{"formula": "low-density amorphous structure of InGaZnO4 at 5.24 grams per cubic centimetre", "case": "12 O atoms (those within 4 Å of the defect) at an O vacancy (charge 0; the missing O was bonded to 1 In, 1 Ga and 2 Zn; nearest metals Ga at 1.5 Å, In at 1.9 Å, Zn at 2.4 Å, Zn at 2.5 Å and Zn at 3.6 Å)", "xc": "DFT-r2SCAN", "remark": "not checked against measurements; a learned potential made the glass", "initial-state ⟨E_B(defect) − E_B(no defect)⟩ for the O 1s level of the same atoms [eV]": 0.00}
{"formula": "amorphous ternary oxide containing indium and zinc in a mole ratio of 1 to 3", "case": "12 O atoms (those within 4 Å of the defect) at an O vacancy (charge +2; the missing O was bonded to 2 In and 2 Zn; nearest metals In at 1.6 Å, Zn at 2.8 Å, In at 2.8 Å, Zn at 3.2 Å and Zn at 3.2 Å)", "xc": "DFT-r2SCAN", "remark": "not checked against measurements; a learned potential made the glass; includes a lasting rearrangement of the glass; without the cell's charged background, about 0.2 eV higher per unit of positive charge", "initial-state ⟨E_B(defect) − E_B(no defect)⟩ for the O 1s level of the same atoms [eV]": 0.21}
{"formula": "amorphous oxide with a metal composition of In:Ga:Zn = 3:1:2", "case": "18 O atoms (those within 4 Å of the defect) at an O vacancy holding one H (charge -1; as H on metal; the missing O was bonded to 3 In and 1 Zn; nearest metals In at 1.7 Å, In at 2.1 Å, In at 2.5 Å, In at 2.7 Å and Zn at 3.7 Å)", "xc": "DFT-r2SCAN", "remark": "not checked against measurements; a learned potential made the glass; it may ionize in a larger cell; metals trap two of the electrons, and in HSE06 such forms are almost never as stable as charge +1; without the cell's charged background, about 0.2 eV higher per unit of positive charge", "initial-state ⟨E_B(defect) − E_B(no defect)⟩ for the O 1s level of the same atoms [eV]": 0.02}
{"formula": "amorphous In-Ga-Zn oxide (In:Ga:Zn = 2:2:1)", "case": "12 non-hydroxyl O atoms (those within 4 Å of the defect) at interstitial H (charge -1; as a hydroxyl; nearest metals In at 2.6 Å, In at 2.6 Å, In at 2.8 Å, Zn at 3.1 Å and In at 3.2 Å)", "xc": "DFT-r2SCAN", "remark": "not checked against measurements; a learned potential made the glass; metals trap two of the electrons, and in HSE06 such forms are almost never as stable as charge +1; includes a lasting rearrangement of the glass; without the cell's charged background, about 0.2 eV higher per unit of positive charge", "initial-state ⟨E_B(defect) − E_B(no defect)⟩ for the O 1s level of the same atoms [eV]": -0.08}
{"formula": "amorphous oxide with a metal composition of In:Ga:Zn = 4:1:1", "case": "11 O atoms (those within 4 Å of the defect) at interstitial H (charge -1; as H on metal; nearest metals In at 1.9 Å, In at 2.2 Å, In at 2.5 Å, In at 2.6 Å and Zn at 3.2 Å)", "xc": "DFT-r2SCAN", "remark": "not checked against measurements; a learned potential made the glass; usually not the lowest form at this charge; includes a lasting rearrangement of the glass; without the cell's charged background, about 0.2 eV higher per unit of positive charge", "initial-state ⟨E_B(defect) − E_B(no defect)⟩ for the O 1s level of the same atoms [eV]": -0.01}
{"formula": "amorphous oxide with a metal composition of In:Ga:Zn = 1:1:4", "case": "12 non-hydroxyl O atoms (those within 4 Å of the defect) at interstitial H (charge +1; as a hydroxyl; nearest metals Zn at 2.5 Å, Zn at 2.5 Å, Zn at 2.6 Å, Zn at 2.7 Å and Ga at 3.2 Å)", "xc": "DFT-r2SCAN", "remark": "not checked against measurements; a learned potential made the glass; without the cell's charged background, about 0.2 eV higher per unit of positive charge", "initial-state ⟨E_B(defect) − E_B(no defect)⟩ for the O 1s level of the same atoms [eV]": 0.15}
{"formula": "non-crystalline Ga2O3", "case": "14 O atoms (those within 4 Å of the defect) at an O vacancy (charge 0; the missing O was bonded to 3 Ga; nearest metals Ga at 1.6 Å, Ga at 1.6 Å, Ga at 1.9 Å, Ga at 3.4 Å and Ga at 3.5 Å)", "xc": "DFT-r2SCAN", "remark": "not checked against measurements; a learned potential made the glass", "initial-state ⟨E_B(defect) − E_B(no defect)⟩ for the O 1s level of the same atoms [eV]": 0.00}
{"formula": "amorphous In2O3", "case": "13 O atoms (those within 4 Å of the defect) at an O vacancy holding one H (charge +1; as H on metal; the missing O was bonded to 4 In; nearest metals In at 2.0 Å, In at 2.5 Å, In at 2.6 Å, In at 3.0 Å and In at 3.7 Å)", "xc": "DFT-r2SCAN", "remark": "not checked against measurements; a learned potential made the glass; without the cell's charged background, about 0.2 eV higher per unit of positive charge", "initial-state ⟨E_B(defect) − E_B(no defect)⟩ for the O 1s level of the same atoms [eV]": 0.07}
{"formula": "amorphous ternary oxide containing indium and zinc in a mole ratio of 1 to 1", "case": "11 non-hydroxyl O atoms (those within 4 Å of the defect) at interstitial H (charge -1; as a hydroxyl; nearest metals In at 2.6 Å, In at 2.7 Å, In at 2.7 Å, Zn at 2.9 Å and Zn at 3.1 Å)", "xc": "DFT-r2SCAN", "remark": "not checked against measurements; a learned potential made the glass; metals trap two of the electrons, and in HSE06 such forms are almost never as stable as charge +1; includes a lasting rearrangement of the glass; without the cell's charged background, about 0.2 eV higher per unit of positive charge", "initial-state ⟨E_B(defect) − E_B(no defect)⟩ for the O 1s level of the same atoms [eV]": 0.07}
{"formula": "amorphous oxide with a metal composition of In:Ga:Zn = 5:1:3", "case": "12 O atoms (those within 4 Å of the defect) at an O vacancy (charge 0; the missing O was bonded to 2 In and 1 Zn; nearest metals In at 1.4 Å, In at 2.1 Å, Zn at 2.2 Å, In at 3.2 Å and Zn at 3.3 Å)", "xc": "DFT-r2SCAN", "remark": "not checked against measurements; a learned potential made the glass", "initial-state ⟨E_B(defect) − E_B(no defect)⟩ for the O 1s level of the same atoms [eV]": 0.00}
{"formula": "amorphous In-Ga-Zn oxide (In:Ga:Zn = 1:2:1)", "case": "11 O atoms (those within 4 Å of the defect) at interstitial H (charge -1; as H on metal; nearest metals Zn at 1.6 Å, In at 2.2 Å, Ga at 2.2 Å, Ga at 3.3 Å and Zn at 3.6 Å)", "xc": "DFT-r2SCAN", "remark": "not checked against measurements; a learned potential made the glass; usually not the lowest form at this charge; includes a lasting rearrangement of the glass; without the cell's charged background, about 0.2 eV higher per unit of positive charge", "initial-state ⟨E_B(defect) − E_B(no defect)⟩ for the O 1s level of the same atoms [eV]": 0.15}
{"formula": "amorphous ternary oxide containing indium and gallium in a mole ratio of 1 to 2", "case": "14 O atoms (those within 4 Å of the defect) at an O vacancy holding one H (charge -1; as H on metal; the missing O was bonded to 4 In; nearest metals In at 2.0 Å, In at 2.1 Å, In at 2.2 Å, In at 2.8 Å and Ga at 3.3 Å)", "xc": "DFT-r2SCAN", "remark": "not checked against measurements; a learned potential made the glass; metals trap two of the electrons, and in HSE06 such forms are almost never as stable as charge +1; without the cell's charged background, about 0.2 eV higher per unit of positive charge", "initial-state ⟨E_B(defect) − E_B(no defect)⟩ for the O 1s level of the same atoms [eV]": -0.22}
{"formula": "HfO2/SiO2 doped with Al on (001)-oriented Si", "case": "model's 25 O atoms bonded to two Si in the amorphous SiO2 on the channel's upper face in a stack", "xc": "PBEsol on HSE06 geometries", "remark": "atoms' shifts narrowly missed their lab check; one small model of the interface", "average initial-state O 1s BE shift vs. the mean BE inside a-SiO2 on the channel's top face [eV]": 0.07, "lowest O 1s binding energy shift in the initial-state approximation with respect to the average line position within the amorphous SiO2 on top of the channel [eV]": -0.34, "highest O 1s binding energy shift neglecting final-state effects, measured from the average line inside the amorphous SiO2 atop the channel [eV]": 0.73}
{"formula": "amorphous In-Ga-Zn oxide (In:Ga:Zn = 2:1:1)", "case": "13 O atoms (those within 4 Å of the defect) at an O vacancy holding one H (charge +1; as H on metal; the missing O was bonded to 3 In and 1 Zn; nearest metals Zn at 1.9 Å, In at 2.1 Å, In at 2.5 Å, In at 2.6 Å and Zn at 3.5 Å)", "xc": "DFT-r2SCAN", "remark": "not checked against measurements; a learned potential made the glass; without the cell's charged background, about 0.2 eV higher per unit of positive charge", "initial-state ⟨E_B(defect) − E_B(no defect)⟩ for the O 1s level of the same atoms [eV]": 0.16}
{"formula": "amorphous ternary oxide containing indium and zinc in a mole ratio of 5 to 1", "case": "15 O atoms (those within 4 Å of the defect) at an O vacancy holding one H (charge +1; as H on metal; the missing O was bonded to 4 In and 1 Zn; nearest metals Zn at 1.9 Å, In at 2.4 Å, In at 2.6 Å, In at 2.8 Å and In at 2.8 Å)", "xc": "DFT-r2SCAN", "remark": "not checked against measurements; a learned potential made the glass; without the cell's charged background, about 0.2 eV higher per unit of positive charge", "initial-state ⟨E_B(defect) − E_B(no defect)⟩ for the O 1s level of the same atoms [eV]": 0.19}
{"formula": "amorphous oxide with a metal composition of In:Ga:Zn = 1:4:1", "case": "14 non-hydroxyl O atoms (those within 4 Å of the defect) at interstitial H (charge +1; as a hydroxyl; nearest metals Ga at 2.5 Å, Zn at 2.5 Å, In at 3.0 Å, Ga at 3.4 Å and In at 3.4 Å)", "xc": "DFT-r2SCAN", "remark": "not checked against measurements; a learned potential made the glass; without the cell's charged background, about 0.2 eV higher per unit of positive charge", "initial-state ⟨E_B(defect) − E_B(no defect)⟩ for the O 1s level of the same atoms [eV]": 0.10}
{"formula": "amorphous In-Ga-Zn oxide (In:Ga:Zn = 5:1:6)", "case": "12 O atoms (those within 4 Å of the defect) at an O vacancy holding one H (charge -1; as H on metal; the missing O was bonded to 2 In and 2 Zn; nearest metals Zn at 2.0 Å, Zn at 2.1 Å, In at 2.1 Å, In at 2.3 Å and In at 3.7 Å)", "xc": "DFT-r2SCAN", "remark": "not checked against measurements; a learned potential made the glass; metals trap two of the electrons, and in HSE06 such forms are almost never as stable as charge +1; includes a lasting rearrangement of the glass; without the cell's charged background, about 0.2 eV higher per unit of positive charge", "initial-state ⟨E_B(defect) − E_B(no defect)⟩ for the O 1s level of the same atoms [eV]": 0.06}
{"formula": "amorphous oxide with a metal composition of In:Ga:Zn = 3:2:1", "case": "12 O atoms (those within 4 Å of the defect) at interstitial H (charge -1; as H on metal; nearest metals In at 1.7 Å, Zn at 2.8 Å, In at 3.1 Å, Ga at 3.2 Å and Ga at 3.2 Å)", "xc": "DFT-r2SCAN", "remark": "not checked against measurements; a learned potential made the glass; usually not the lowest form at this charge; without the cell's charged background, about 0.2 eV higher per unit of positive charge", "initial-state ⟨E_B(defect) − E_B(no defect)⟩ for the O 1s level of the same atoms [eV]": -0.19}
{"formula": "amorphous oxide with a metal composition of In:Ga:Zn = 2:1:2", "case": "11 O atoms (those within 4 Å of the defect) at interstitial H (charge -1; as H on metal; nearest metals Ga at 1.7 Å, In at 1.9 Å, In at 3.0 Å, Ga at 3.0 Å and In at 3.2 Å)", "xc": "DFT-r2SCAN", "remark": "not checked against measurements; a learned potential made the glass; usually not the lowest form at this charge; without the cell's charged background, about 0.2 eV higher per unit of positive charge", "initial-state ⟨E_B(defect) − E_B(no defect)⟩ for the O 1s level of the same atoms [eV]": -0.01}
{"formula": "amorphous oxide with a metal composition of In:Ga:Zn = 3:1:1", "case": "13 non-hydroxyl O atoms (those within 4 Å of the defect) at interstitial H (charge -1; as a hydroxyl; nearest metals Zn at 2.5 Å, Ga at 2.5 Å, Zn at 2.5 Å, In at 2.6 Å and In at 2.8 Å)", "xc": "DFT-r2SCAN", "remark": "not checked against measurements; a learned potential made the glass; it may ionize in a larger cell; metals trap two of the electrons, and in HSE06 such forms are almost never as stable as charge +1; includes a lasting rearrangement of the glass; without the cell's charged background, about 0.2 eV higher per unit of positive charge", "initial-state ⟨E_B(defect) − E_B(no defect)⟩ for the O 1s level of the same atoms [eV]": 0.04}
{"formula": "amorphous oxide with a metal composition of In:Ga:Zn = 10:1:1", "case": "12 O atoms (those within 4 Å of the defect) at an O vacancy holding one H (charge -1; as H on metal; the missing O was bonded to 2 In and 1 Ga; nearest metals Ga at 2.0 Å, In at 2.7 Å, In at 3.0 Å, In at 3.1 Å and In at 3.4 Å)", "xc": "DFT-r2SCAN", "remark": "not checked against measurements; a learned potential made the glass; it may ionize in a larger cell; metals trap two of the electrons, and in HSE06 such forms are almost never as stable as charge +1; includes a lasting rearrangement of the glass; without the cell's charged background, about 0.2 eV higher per unit of positive charge", "initial-state ⟨E_B(defect) − E_B(no defect)⟩ for the O 1s level of the same atoms [eV]": 0.21}
{"formula": "amorphous In-Ga oxide (In:Ga = 3:1)", "case": "16 O atoms (those within 4 Å of the defect) at an O vacancy holding two H (charge 0; as two H on metals; the missing O was bonded to 1 In and 2 Ga; nearest metals Ga at 1.8 Å, In at 2.2 Å, Ga at 2.5 Å, Ga at 2.9 Å and Ga at 3.5 Å)", "xc": "DFT-r2SCAN", "remark": "not checked against measurements; a learned potential made the glass", "initial-state ⟨E_B(defect) − E_B(no defect)⟩ for the O 1s level of the same atoms [eV]": 0.00}
{"formula": "amorphous Al2O3 on amorphous In3GaZn2O8", "case": "model's 5 O atoms bonded to one Al, one Ga and one In in the amorphous In3GaZn2O8 in a stack", "xc": "PBEsol on HSE06 geometries", "remark": "atoms' shifts narrowly missed their lab check; one small model of the interface", "average initial-state O 1s core-level shift relative to the mean binding energy inside the amorphous In3GaZn2O8 [eV]": -0.20, "lower end of the range of initial-state O 1s binding energy shifts from the average line inside the amorphous In3GaZn2O8 [eV]": -0.46, "maximum initial-state O 1s XPS chemical shift, measured from the mean peak position inside the amorphous In3GaZn2O8 [eV]": 0.10}
{"formula": "amorphous oxide with a metal composition of In:Ga:Zn = 1:1:2", "case": "10 non-hydroxyl O atoms (those within 4 Å of the defect) at interstitial H (charge +1; as a hydroxyl; nearest metals Zn at 2.3 Å, Zn at 2.6 Å, Zn at 2.6 Å, In at 2.7 Å and In at 2.8 Å)", "xc": "DFT-r2SCAN", "remark": "not checked against measurements; a learned potential made the glass; without the cell's charged background, about 0.2 eV higher per unit of positive charge", "initial-state ⟨E_B(defect) − E_B(no defect)⟩ for the O 1s level of the same atoms [eV]": -0.09}
{"formula": "monoclinic HfO2(001) between TaN(001) electrodes", "case": "model's 43 O atoms bonded to four Hf in the monoclinic HfO2(001) in a stack", "xc": "PBEsol on r²SCAN geometries", "remark": "atoms' shifts narrowly missed their lab check; one small model of the interface; the stack has a lower, rebuilt form; the shift's zero is unsure by a few tenths of an eV", "site-averaged O 1s core-level binding-energy shift (initial-state approximation, referenced to the mean for monoclinic HfO2(001) sites 3 to 5.5 Å from the metal) [eV]": 0.27, "minimum initial-state (IS) core-level shift ΔE_IS of O 1s, with the mean binding energy 3 to 5.5 Å away from the metal in monoclinic HfO2(001) taken as zero [eV]": -0.16, "initial-state shift of the oxygen 1s binding energy (highest value, relative to the mean in monoclinic HfO2(001) at 3–5.5 Å from the metal) [eV]": 0.60}